First-principles data

With r2SCAN ΔSCF on r2SCAN+rVV10 geometries, we obtain for a C atom (in a molecule with no bond to the surface; bonded to 2 O and C) of intact adsorbed tBuCOOH on amorphous SiO2 with 4.1 OH groups/nm² (coverage 0.69 per nm²) (remark: not checked against measurements; one small patch, and a learned potential made the glass; the surface is metastable, as it has a lower form; less sure, as electrons probably drifted into a level that the hole pulls down) a core-level C 1s binding-energy shift (relative to C bonded to 2 O and C in gaseous tBuCOOH) of 0.13 eV and a final-state (screening) part of the C 1s shift (relative to C bonded to 2 O and C in gaseous tBuCOOH) of -0.93 eV.
Calculations on a C atom (bonded to 2 H, C and S) of intact adsorbed EtSH on hydroxylated monoclinic HfO2(-111) surface (2.3 terminal OH/nm², 2.3 bridging OH/nm²) (coverage 0.76 per nm²) with HSE06 ΔSCF on r2SCAN+rVV10 geometries (remark: not checked against measurements) yield a core-level C 1s binding-energy shift (relative to C bonded to 2 H, C and S in gaseous EtSH) of -1.05 eV.
Calculations on a C atom (bonded to 2 H, N and C; C-N 1.41 Å, C-C 1.52 Å) of intact adsorbed trimethyl(pyrrolidino)silane on Ru(0001)-(2×2) with 0.25 ML of O in hcp sites (coverage 0.99 per nm²) with PBEsol ΔSCF on r2SCAN+rVV10 geometries (remark: not checked against measurements) yield a core-level C 1s binding-energy shift (relative to C bonded to 2 H, N and C in gaseous SiMe3(NC4H8), after adding the adsorbate-free surface's work function) of -0.67 eV.
With HSE06 ΔSCF on r2SCAN+rVV10 geometries, we obtain for a C atom (in C4H12NSi; bonded to 2 H, N and C; one of 2 alike) of the adsorbed product of the step O-H* + SiH2(NEt2)2 → O-SiH2(NEt2)* + HNEt2 on hydroxylated α-Al2O3(0001) surface with 15.3 bridging OH groups per nm² (coverage 0.73 per nm²) (remark: not checked against measurements; the product may have lower forms) a core-level C 1s binding-energy shift (relative to C bonded to 2 H, N and C in gaseous SiH2(NEt2)2) of -1.05 eV.